When conduction-band electrons in Rb<sub>2</sub>KScF<sub>6</sub> (space group No. 87) is calculated with r2SCAN + SOC, the 900 K Seebeck coefficient when doped to 1e+18 carriers per cubic centimeter is -610 uV/K, the 900 K Seebeck coefficient when doped to 1e+19 carriers per cubic centimeter is -414 uV/K, the 900 K Seebeck coefficient when doped to 1e+20 carriers per cubic centimeter is -229 uV/K and the 900 K Seebeck coefficient when doped to 1e+21 carriers per cubic centimeter is -101 uV/K. We ran r2SCAN on the XPS Sr 3d signal of Sr<sub>5</sub>V<sub>3</sub>O<sub>12</sub>(O<sub>2</sub>) (space group No. 176) (reference: strontium, in space group 225) and found that its binding energy with respect to E<sub>F</sub> is 131.86 eV, its chemical shift of the core level is -2.34 eV, its initial-state contribution to the core-level shift is -3.60 eV and its final-state relaxation component of ΔBE is 1.27 eV.